First-principles data

## monoclinic CaB2N4H16 (space group C2/m)
HSE06+D3(BJ) results
calculated largest energy gap near the Fermi level: 7.316 eV
calculated HOMO-LUMO gap: 7.316 eV